Simulation summary

[RPBE ΔSCF on r2SCAN+rVV10 geometries] bare Mo(110), Cl atom (bonded to Si; one of 2 alike) of intact adsorbed Si2Cl6, coverage 0.89 per nm² (remark: not checked against measurements; at best metastable, as a reacted form is lower; a charge-transfer final state, so the main line may lie higher): Cl 2p3/2 BE shift (after adding the work function of the surface without adsorbates, reference: Cl attached to Si in Si2Cl6 vapor) = -1.45 eV
[r2SCAN+rVV10] (2,4-dimethylpentadienyl)(ethylcyclopentadienyl)ruthenium adsorbed on Co(0001), with a full layer of H in fcc hollows, molecularly adsorbed at 1.19 per nm²: minimum nonbonded H(ads)···Co(surf) distance = 2.90 angstrom, largest change in ruthenium-carbon bond length on adsorption = 0.022 angstrom
[transition-state theory on optB88-vdW//r2SCAN+rVV10] β-Si3N4(0001) with 6.0 × 10¹⁴ cm⁻² OH and 6.0 × 10¹⁴ cm⁻² NH, methoxo(methyl)bis(methylcyclopentadienyl)hafnium adsorbed, supercell area of 1.50 nm² (remark: not checked against measurements; the slab has a lower form): Arrhenius Ea for molecular desorption at 250 °C = 1.17 eV, 150 °C rate constant for desorption as the intact molecule, as log10(k/s⁻¹) = 5.7, 250 °C rate constant for desorption as the intact molecule, as log10(k/s⁻¹) = 8.4, 350 °C rate constant for desorption as the intact molecule, as log10(k/s⁻¹) = 10.2, 450 °C rate constant for desorption as the intact molecule, as log10(k/s⁻¹) = 11.5
[harmonic transition-state theory on RPBE//rev-vdW-DF2] AlH2F* dissociation to AlHF* + H* at the (110) surface of tungsten (remark: no saddle, as the path falls straight to the products): log10(k1/s⁻¹), forward step, T = 200 °C = 13.0, log10(k1/s⁻¹), forward step, T = 300 °C = 13.0, log10(k1/s⁻¹), forward step, T = 400 °C = 13.0, log10 of the backward rate constant in site⁻¹ s⁻¹ at 300 °C and unit coverages = 11.5, log10 of the fraction of gas-phase collisions with the surface that lead to reaction at 300 °C = 0.0
[ωB97M-V//ωB97X-D3(BJ)] polar dissociation of an isolated PI3 molecule to PI2⁺ and I⁻ by electron impact (remark: not checked against measurements): thermochemical threshold at 0 K = 7.01 eV
[B3LYP-D4/C-PCM] first intermediate in the aqueous cleavage of the Si-O bond of Si(OH)3-OAl(OH)2(H2O) (a cluster model of a silicate of Al) by acid hydrolysis with H3O⁺, 3 further explicit waters, etchant at 1 mol/L, associative path; at this point: adduct: distance between the central Si and the leaving O = 1.775 angstrom
[transition-state theory on ωB97M-V//r2SCAN+rVV10 (no better than guessing on published processes)] H-terminated Si(100)-(2×1) (one H per dimer atom) vs. a-SiO2 (4.1 OH/nm²), initial uptake of dicarbonyl(methylcyclopentadienyl)(nitrosyl)molybdenum with no inhibitor, precursor partial pressure 10 Pa (remark: r2SCAN+rVV10 missed its lab check on sticking probabilities; first steps on ideal surfaces, not a film's selectivity; one patch of a glass that a learned potential made; the slab has a lower form; this approach missed its lab check on selectivity): log₁₀[r_uptake(H-terminated Si)/r_uptake(SiO2)] at 150 °C = -3.2, log₁₀[r_uptake(H-terminated Si)/r_uptake(SiO2)] at 250 °C = -2.4, log₁₀[r_uptake(H-terminated Si)/r_uptake(SiO2)] at 350 °C = -1.9
[r2SCAN on HSE06 geometries] quartz (SiO2) (P3221), sulfur dopant on an oxygen site (S_O), charge +1, spin 1/2, about C1 symmetry, nucleus: O with 2 Si at 1.62 Å, 3.11 Å from the atom with the most spin: oxygen-17 quadrupole coupling constant (QCC) = -5.01 MHz, Voronoi spin population of the atom = 0.028 electrons
[HSE06 hybrid DFT] wz-ZnO with a cation-site Mg concentration of 8.33%, relaxed lattice parameters and positions (zero stress), one Zn44Mg4O48 SQS, no configurational averaging (remark: this method missed its lab check): computed energy gap (counting any defect levels) = 2.72 eV
[harmonic transition-state theory on RPBE//rev-vdW-DF2] surface reaction Ta(CH3)3Cl2* + AlI2* ⟶ Ta(CH3)3Cl* + AlClI2* on the Al-terminated Al3Ta(110) slab (remark: an adsorbed state has a lower form, perhaps behind a barrier; only an estimate, as no saddle converged): lg(kf/s⁻¹) at 200 °C, site-normalised, unit coverages = 7.8, lg(kf/s⁻¹) at 300 °C, site-normalised, unit coverages = 8.7, lg(kf/s⁻¹) at 400 °C, site-normalised, unit coverages = 9.3
[r2SCAN on HSE06 geometries] 4H-SiC, titanium at an interstitial site (Ti_i), 4H polytype, charge 0, spin 1, about Cs symmetry, nucleus: Si with 4 C at 1.80 to 1.98 Å and 1 Ti at 2.20 Å, 2.2 Å from the atom with the most spin (remark: the ground state is unsure; the isotropic part lacks core polarization): isotropic part of the ²⁹Si hyperfine tensor = 12.4 MHz, ²⁹Si dipolar hyperfine coupling T (A∥ = a_iso + 2T) = -0.88 MHz
[HISS] O_i near the a-Al2O3/a-InGaZnO4 interface, 2.3 Å into the amorphous Al2O3 from interface 1, bonded to 1 Al + 1 In + 1 O at charge +1, bonded to 2 Al + 1 In at charge -2 (remark: one site in one model; includes a wider rearrangement of the stack; the defect moves or rebonds away from this site; not converged with the cell's size; the same calculation in HSE06 missed its lab check): effective correlation energy U_eff at charge state 0 = 0.81 eV, effective correlation energy U_eff at charge state -1 = -0.59 eV
[ωB97X-D3(BJ)] gaseous SiHFBr, name: bromofluorosilyl radical: E_ZPE = 0.322 eV
[r2SCAN meta-GGA] wurtzite AlN, strontium dopant on an aluminum site (Sr_Al), defect charge of -1: off-center displacement of Sr = 0.06 angstrom
[LAK on r2SCAN geometries] amorphous phase of In-Ga-Zn-O with 2:2:1 cation stoichiometry, H atom (neighbours Ga at 1.66 Å (which has 4 O), Zn at 1.81 Å (4 O); nearest O at 2.34 and 2.38 Å) at interstitial H (charge -1; as H on metal; nearest metals Ga at 1.7 Å, Zn at 1.8 Å, Zn at 2.7 Å, Ga at 3.0 Å and Ga at 3.1 Å) (remark: such values missed their lab check, which had only other elements; a learned potential made the glass; usually not the lowest form at this charge): ²H quadrupolar coupling constant (C_Q) = 0.049 MHz, quadrupolar asymmetry parameter ηQ = 0.57
[rev-vdW-DF2] ALD surface step N2H4* + F* → NH2NH* + HF* on Ir(111) with 11.6 nm⁻² of preadsorbed F, A = 1.03 nm² (remark: this method missed its lab check on clean surfaces' barriers; a lower minimum lies just before the saddle): activation barrier with respect to the separately adsorbed reactants = 0.65 eV
[transition-state theory on optB88-vdW//r2SCAN+rVV10] a-HfO2 slab with 6.7 surface OH per nm², tetrakis(tert-butoxo)hafnium adsorbed on a full inhibitor layer of acetylacetone (enol) (bound by Hacac + OH* → C5H7O2* + H2O; 3.3 per nm²), less one molecule per cell,, 1.19 nm² surface unit cell, gas-phase pressure of 10 Pa (remark: not checked against measurements; crowded by its periodic images; one patch of a glass that a learned potential made; with estimated vibrations): log10 of the fractional coverage of physisorbed or chemisorbed intact molecules in equilibrium with the gas at 250 °C, not counting reactions = -5.4
[RPBE on rescaled r2SCAN geometries] Au (Fm-3m), freestanding 0.71 nm thick membrane with (111) surface orientation, made, d = 3 ML, current parallel to [1-21], T = 300 K (remark: not checked against measurements): conductance per unit width in the ballistic limit = 8.14 G₀/nm, area-specific ballistic conductance G_bal/A = 0.868 ×10¹⁵ S/m², ballistic G/A as a fraction of the bulk value = 1.04, bulk-normalized conductivity (CRTA, same τ as bulk) = 1.06
[DFT (PBEsol)] rutile TiO2 with 2 Al for Ti and 1 O vacancy in 16 formula units, lowest arrangement found, (110) film at +2% biaxial strain, space group Cm, the ideal rutile cell's axes a ≤ b (remark: not checked against measurements; the rutile cell can't hold a distortion that may lower it; for one orientation of the dopants; undoped rutile TiO2 comes out much too soft; includes local shifts around the defects): average polar shift of Ti in the a direction = 0.036 angstrom, average polar shift of Ti in the b direction = 0.036 angstrom, average Ti polar off-centering along c = 0.074 angstrom
[scalar-relativistic MP2] isolated system of one neutral nitrogen atom and one neutral lead atom, lowest-lying state found, central collision (b = 0), energy in the centre-of-mass frame (remark: not checked against measurements; lacks spin-orbit coupling, which matters here): minimum approach distance at an energy of 1 eV = 1.576 angstrom, minimum approach distance at an energy of 3 eV = 1.501 angstrom, minimum approach distance at an energy of 10 eV = 1.356 angstrom, minimum approach distance at an energy of 30 eV = 1.171 angstrom, minimum approach distance at an energy of 100 eV = 0.927 angstrom, minimum approach distance at an energy of 300 eV = 0.702 angstrom
[ωB97X-D3(BJ)] reactant complex of the gas-phase reaction Ru(C2H5)Cp(CO) + SiH3NHSiH3 → RuH(N(SiH3)2)(C2H5)Cp(CO), singlet; second reactant: a molecular model of an imide bridge; surface modeled: silicon nitride: ΔS with respect to the free reactants at 298 K and 1 bar = -196.8 J/(mol K), q_Hirshfeld (first reactant fragment) = -0.09 e
[r2SCAN+rVV10] Pt on Ir(100) in pseudomorphic registry, 3-monolayer film: work function Φ = 5.89 eV, shortest adlayer–Ir(substrate) interatomic distance, first adlayer = 2.75 angstrom, Bader partial charge per atom in the first layer = -0.06 e, absolute value of the Hirshfeld-projected spin moment per atom, top layer = 0.00 μB, surface d-band center vs. EF, top layer = -2.28 eV
[r2SCAN+rVV10] lone In atom on a substrate-free pristine GaS single layer, at the first-order saddle point of the penetration path: distortion energy of the sheet = 3.89 eV
[r2SCAN+rVV10] a shorted capacitor of wurtzite AlN (0001) between Ru(0001) electrodes, 12 cation planes thick, hcp Ru strained to fit the film, abrupt single-domain model (remark: not checked against measurements; sensitive to the k-mesh): internal electric field along the film normal (positive along the polarization) = 0.6 MV/cm